| crystal | theory | remark | formation energy with gas-phase CH4, H2O, SiH4, HI and H2 molecules as reference [eV] |
|---|---|---|---|
| SiIOC(CH3)(CHC(CH3)(O)) adsorbed on Si-terminated MnP-type RhSi(011) (axes b < a < c) | RPBE//rev-vdW-DF2 | the same calculation in rev-vdW-DF2 missed its lab check | 4.04 |